1. CaAl in Cmcm: r2SCAN meta-GGA D<sub>calc</sub> 2.03 g/cm^3, E<sub>compound</sub> − E<sub>competing</sub> phases 33 meV per atom, E<sub>coh</sub> per atom 3.10 eV atom⁻¹, density of states at the Fermi level 0.44 per eV per atom
2. ScSn2SbO8 in P2: r2SCAN meta-GGA D<sub>calc</sub> 6.27 g/cm^3, E<sub>compound</sub> − E<sub>competing</sub> phases 18 meV per atom, E<sub>coh</sub> per atom 5.18 eV atom⁻¹
3. Li<sub>3</sub>BrCl<sub>2</sub> in P-3m1, No. 164: r2SCAN meta-GGA D<sub>calc</sub> 2.63 g/cm^3, E<sub>compound</sub> − E<sub>competing</sub> phases 11 meV per atom, E<sub>coh</sub> per atom 3.39 eV atom⁻¹
4. RbBaTeCl in R3m, No. 160: r2SCAN meta-GGA D<sub>calc</sub> 3.88 g/cm^3, E<sub>compound</sub> − E<sub>competing</sub> phases 86 meV per atom, E<sub>coh</sub> per atom 3.67 eV atom⁻¹